First-principles data

GGA-PBEsol run on TiVSnS6, two-dimensional crystal, in-plane εxx = εyy = +1% finished: magnetic moment = 0.1 μB/atom